crystal  symmetry  case  functional  remark  result
a-InZnO (In:Zn = 1:3)  -  O atom (neighbours Zn at 1.94 Å (which has 4 O), Zn at 1.96 Å (4 O), Zn at 2.01 Å (4 O), Zn at 2.01 Å (3 O); 2.4 Å from the defect) at an O vacancy (charge 0; the missing O was bonded to 2 In and 1 Zn; nearest metals Zn at 1.2 Å, In at 1.9 Å, In at 2.1 Å, Zn at 3.2 Å and Zn at 3.4 Å)  HSE06 on r²SCAN geometries  such values missed their lab check; a learned potential made the glass  quadrupole coupling C_Q of ¹⁷O -1.26 MHz; field-gradient asymmetry η 0.82
Hf at the coincidence interface of Cu(111) with two sheets of graphene  -  substituting for Cu 0.7 Å from the interface plane, one solute atom per 0.66 nm², matched at 12:13 surface cells, rotated by 16.1°, graphene strained by -1.5% and -1.5%  r²SCAN+rVV10  not checked against measurements; an idealized interface, with no sites tried inside the graphene  segregation energy from a substitutional site in bulk Cu (negative if bound) -0.67 eV
amorphous TeO2 network  -  reaction Te-O + H2O → Te-OH + H-O of one molecule with one Te-O bond, one bond selected for low ETS, r = 2.11 Å, CN(attacked Te) = 4 O, CN(leaving O) = 2 Te, θ(Te–O–Te) = 125°  rev-vdW-DF2 on r²SCAN+rVV10 geometries  the same calculation in r2SCAN+rVV10 missed its lab check on reaction energies; a learned potential made the glass; other bonds change too  reaction energy (from the free gas and the empty glass, negative if favourable) -0.03 eV
amorphous In-Ga oxide (In:Ga = 1:2)  -  O atom (bonded to 3 In and 1 Ga; to 2 In and 1 Ga without the defect; 2.60 Å from the defect) at interstitial H (charge -1; as H on metal; nearest metals In at 1.9 Å, In at 2.0 Å, Ga at 3.2 Å, Ga at 3.2 Å and In at 3.5 Å)  r2SCAN  not checked against measurements; a learned potential made the glass; usually not the lowest form at this charge; includes a lasting rearrangement of the glass; without the cell's charged background, about 0.2 eV higher per unit of positive charge; with the core hole its sign may differ  initial-state O 1s binding-energy shift (relative to its element's mean in the defect-free film) 0.15 eV; initial-state O 1s binding-energy shift (relative to the same atom without the defect) 0.36 eV
tantalum disilicide (TaSi2)  P6222, no. 180  interstitial chromium diffusion  RPBE on r²SCAN geometries  not checked against measurements; a lower path may be missing  migration barrier (along [001]) 1.81 eV; migration barrier (in all three dimensions) 2.16 eV; solution energy at the highest saddle (against bulk Cr) 4.61 eV
SiO2 (amorphous, surface OH: 4.1 nm⁻²)  -  band of the Si-O stretch of OH bonded to Si (mixed with the antisymmetric Si-O stretch of OH bonded to Si; bend of OH bonded to Si; the higher in wavenumber of 2 such; one mode per cell), cell area 1.5 nm²  PBEsol  not checked against measurements; one small patch, and a learned potential made the glass  infrared intensity (per cell, field normal to the surface) 0.0 km/mol
the reaction SiH3CH3* → CH3* + SiH3* on Co/Si-terminated CoSi(100) precovered with 1.3 iPr-amd per nm²  -  1.56 nm² cell, iPr-amd: N,N'-diisopropylacetamidinate  rev-vdW-DF2  this method missed its lab check on clean surfaces' barriers; it may split as it lands; the barrier may be too high, as the path starts above the reactants' lowest state  activation barrier from the adsorbed reactant 1.01 eV
hafnium zirconate (HfZrO4)  Pc, no. 7  carbon-strontium pair (C_{O}–Sr_{Hf}), polar orthorhombic phase, Hf and Zr in alternate (001) planes, charge -1, spin 1/2, on the O site with 2 Hf and 1 Zr at a mean 2.11 Å, about C1 symmetry, nucleus: C with 1 O at 1.45 Å, 1 Zr at 2.17 Å, 2 Hf at 2.17 to 2.86 Å and 1 Sr at 2.61 Å, part of the defect and with the most spin  HSE06  -  principal ¹³C hyperfine value (smallest in size) -1.25 MHz; principal ¹³C hyperfine value (middle in size) 5.74 MHz; principal ¹³C hyperfine value (largest in size) 195 MHz; core-polarization part of the isotropic ¹³C hyperfine coupling -73.8 MHz
bare Co(0001) substrate  -  ordered monolayer of the carboxylic acid C12H25NO2 (R-COOH → RCOO* + ½ H2, R = 11-aminoundecyl), molecular coverage 4.76 nm⁻², 1 per periodic cell  r²SCAN+rVV10 on rev-vdW-DF2 geometries  not checked against measurements; uncertain by about 0.2 μB  change in the ferromagnetic slab's spin moment on coating 0.2 μB per molecule
H transfer from adsorbed SiH3N(CH3)2 to the surface, leaving adsorbed SiH2N(CH3)2, on Si-terminated C54-TiSi2(111) already bearing 1.7 C6H6 per square nanometer  -  surface cell area 1.82 nm²  harmonic transition-state theory on r²SCAN+rVV10//rev-vdW-DF2  the same calculation in rev-vdW-DF2 missed its lab check on clean surfaces' barriers; any barrier to entering the layer is left out; may be too fast, as any rise to the separated fragments isn't counted  log10 of the reaction probability per collision from the gas (300 °C, if the layer doesn't block it) 0.0
wurtzite AlN doped with 33.3% Y on the cation sites  -  ε = +1% (biaxial), (0001) film, Al32Y16N48 SQS supercell, collective wurtzite-to-wurtzite inversion via the layered-hexagonal geometry  r²SCAN+rVV10  this method missed its lab check; real films switch at far lower fields  intrinsic coercive field from the path's steepest slope (forward) 26.6 MV/cm; intrinsic coercive field from the path's steepest slope (backward) 26.9 MV/cm
cubic yttrium sesquioxide  Ia-3, no. 206  calcium-silicon pair (Ca_{Y}–Si_{Y}), charge -1, spin 1/2, on the Y site with 6 O at a mean 2.28 Å and the Y site with 6 O at a mean 2.28 Å, about C1 symmetry, nucleus: Y with 6 O at 2.22 to 2.68 Å, 3.89 Å from the atom with the most spin  r²SCAN on HSE06 geometries  this charge is never the stable one  net spin on the atom (in its Voronoi cell) 0.205 electrons
molybdenum (Mo)  Im-3m, no. 229  Ta_Mo + O_i defect complex, 1.94 Å pair in a 108-site cell, 3 host atoms common to both first shells, O–Mo coordination number 4  r2SCAN  not checked against measurements  binding energy (positive if they attract) 0.024 eV
wurtzite CdS (P63mc) with In on 2.78% of the Cd sites (5.5×10²⁰ cm⁻³)  -  periodic array of neutral dopants, at the undoped r2SCAN+rVV10 lattice, no spin-orbit coupling  r2SCAN  not checked against measurements  shift of the valence band edge on doping (aligned at the host's cores) -0.030 eV; spectral weight kept by the valence band edge 96 %; share of the valence band edge on In 0.1 %; shift of the conduction band edge on doping (aligned at the host's cores) -0.102 eV; spectral weight kept by the conduction band edge 97 %; share of the conduction band edge on In 5.9 %
unpassivated monoclinic WO3(001) surface  -  reaction WF6 → WF5* + F* (dissociative adsorption), 1.08 nm² surface cell  transition-state theory on rev-vdW-DF2//r²SCAN+rVV10  r2SCAN+rVV10 missed its lab check on barriers  log10 of the rate constant of crossing the barrier in s⁻¹ (from the adsorbed state, 300 °C) 6.1; log10 of the rate constant of crossing the barrier in s⁻¹ (from the adsorbed state, 400 °C) 6.9
amorphous mixed oxide of indium, gallium and zinc in the atomic proportions 3:1:1  -  O atom (bonded to 3 In at 2.03 to 2.13 Å), pristine, quenched model 7  r2SCAN  such values missed their lab check; a learned potential made the glass  quadrupole coupling C_Q of ¹⁷O 4.68 MHz; field-gradient asymmetry η 0.31
a-GaZnO (Ga:Zn = 1:1)  -  O atom (bonded to 2 Ga and 1 Zn; 3.10 Å from the defect) at an O vacancy (charge +2; the missing O was bonded to 2 Ga and 2 Zn; nearest metals Ga at 1.8 Å, Ga at 2.0 Å, Zn at 2.1 Å, Zn at 2.6 Å and Zn at 3.4 Å)  HSE06 on r²SCAN geometries  such values missed their lab check; a learned potential made the glass  quadrupole coupling C_Q of ¹⁷O 4.87 MHz
iridium (Ir)  Fm-3m, no. 225  ledge along [1-12] on the (110)-oriented surface, non-reconstructed (13 11 -1) vicinal slab, 1 ML step height, 13.3 Å terrace width  RPBE on rescaled PBEsol geometries  rough, as it depends on the slab's thickness; such dipoles came out smaller than the few measured ones  step dipole moment per period (positive if it lowers the work function) -0.019 D
amorphous In-Ga-Zn oxide (In:Ga:Zn = 1:1:4)  -  Zn atom (neighbours O at 1.90, 1.94 and 1.99 Å; H at 1.75 Å; nearest metal Zn at 2.83 Å; 1.75 Å from the defect) at an O vacancy holding one H (charge 0; as H on metal; the missing O was bonded to 1 In and 2 Zn; nearest metals Zn at 1.8 Å, Zn at 1.9 Å, In at 2.5 Å, Zn at 2.8 Å and In at 3.0 Å)  HSE06 on r²SCAN geometries  a learned potential made the glass; this form is never the stable one in HSE06  net s spin on the atom (in its PAW sphere) 0.002 electrons; net p spin on the atom (in its PAW sphere) 0.004 electrons; net d spin on the atom (in its PAW sphere) 0.005 electrons
reaction Ru(Me-amd)2(CO)2* → Ru(Me-amd)2(CO)* + CO* on Ru(0001) precovered with 13.2 Al per nm²  -  1.59 nm² cell, Me-amd: N,N'-dimethylacetamidinate  rev-vdW-DF2  this method missed its lab check on clean surfaces' barriers; the surface itself rearranges; the search may have missed a lower arrangement of the layer  activation barrier from the adsorbed reactant 1.47 eV; energy of the transition state relative to the gas-phase reactant -0.36 eV
zircon (ZrSiO4)  -  oxygen–silicon divacancy (V_{O}–V_{Si}), charge -3, spin 1/2, about Cs symmetry, nucleus: Zr with 7 O at 2.14 to 2.30 Å, with the most spin  HSE06  not checked against measurements  quadrupole coupling eQVzz/h of ⁹¹Zr -20.5 MHz; field-gradient asymmetry η 0.31
4H-SiC  P63mc  N on C's site next to interstitial N, 4H polytype, charge +1, Cs symmetry, local vibrational mode: the 2nd highest of 5  r2SCAN  -  share of the mode's kinetic energy (on the defect's N nearest to C) 0.75; share of the mode's kinetic energy (on a Si 1.67 Å from the defect's N) 0.15; share of the mode's kinetic energy (on a Si 1.72 Å from the defect's N) 0.06; angle of the motion from the c axis (for the defect's N nearest to C) 36 degrees
Cu(P(CH3)3)(acac) adsorbed on Al/Cu-terminated η2-CuAl(001) (axes b < c < a)  -  acac: acetylacetonate  r²SCAN+rVV10//rev-vdW-DF2  the same calculation in rev-vdW-DF2 missed its lab check  adsorption energy (negative if bound) -3.60 eV; formation energy (against Cu(s), CH4(g), H2O(g), PH3(g) and H2(g)) 4.30 eV
water-only wet etch step on an oxidized Hf nitride surface (cluster HfF3-NHHf(OH)3, Hf-N bond hydrolyzed)  -  hydrolysis in pure water, 3 additional explicit water molecules  PBE0-D3(BJ)/SMD//B3LYP-D4  this method missed its lab check; the change with temperature is unreliable; the metal has fewer neighbors than in many solids, so may react far more easily than its film; the metal may hold too few waters; ωB97M-V's barriers on metals are below measured ones; forms with a further bridge, which can be much lower, were left out  log10 of the Eyring rate per bond in s⁻¹ (80 °C, in pure water) 4.7; log10 of the Eyring rate per bond in s⁻¹ (160 °C, in pure water) 6.5